Computed values

A Zn atom (bonded to 4 O at 1.95 to 2.06 Å; 2.6 Å from the defect's centre; 1.8 Å into the amorphous InGaZn4O7 from the interface) at an O vacancy (charge +2; 0.6 Å into the amorphous InGaZn4O7 from the interface) in a stack of amorphous HfO2 on amorphous InGaZn4O7 was studied in HSE (remark: one small model of the interface; includes a wider rearrangement of the stack), where its intrinsic-atomic-orbital (IAO) charge of Zn (ground state) equals 1.49 e.